Calculated properties

SiH2N(CH3)2 on W(110)
functional: rev-vdW-DF2
shortest N-W distance (adsorbate N, surface W): 2.28 angstrom
shortest Si-W distance (adsorbate Si, surface W): 2.52 angstrom
shortest H-W distance (adsorbate H, surface W): 1.86 angstrom
intra-adsorbate C–N bond length: 1.48 angstrom
intra-adsorbate N–Si bond length: 1.87 angstrom
longest Si-H bond length in the adsorbate: 1.69 angstrom